With DFT-r2SCAN, we obtain for Ca2MnIr3 (space group R-3m, rhombohedral) a mean Bader basin volume (Ca) of 12.3 Å³, a mean Bader basin volume (Mn) of 12.8 Å³ and a mean Bader basin volume (Ir) of 23.2 Å³. Calculations on elpasolite Cs2NaBiF6 (space group Fm-3m, cubic) with DFT-r2SCAN yield a mean Bader basin volume (Cs) of 33.6 Å³, a mean Bader basin volume (Na) of 8.1 Å³, a mean Bader basin volume (Bi) of 16.8 Å³ and a mean Bader basin volume (F) of 16.6 Å³. With DFT-r2SCAN, we obtain for SrMg11Pt (space group C2/m, monoclinic) a mean Bader basin volume (Sr) of 22.1 Å³, a mean Bader basin volume (Mg) of 15.6 Å³ and a mean Bader basin volume (Pt) of 74.4 Å³. With DFT-r2SCAN, we obtain for Ca4ScS5 (space group I4/mmm, tetragonal) a mean Bader basin volume (Ca) of 12.9 Å³, a mean Bader basin volume (Sc) of 12.1 Å³ and a mean Bader basin volume (S) of 30.9 Å³.